Calculated properties

RuAl in Pm-3m, no. 221, aluminum-site manganese (MnAl), CsCl-type, supercell with 108 lattice sites; DFT-r2SCAN (remark: not checked against measurements; the lone Mn would take another site where the host is poor in Ru); site-preference energy vs. Mn_Ru, Ru-rich limit: 0.58 eV